compound & space group & functional & result \\
\hline
AgMgGaTe3 & C2221 & HSE & formation energy -0.61 eV per atom \\
GeSi2S6 & C2/c & HSE & volume 23.2 Å³ per atom \\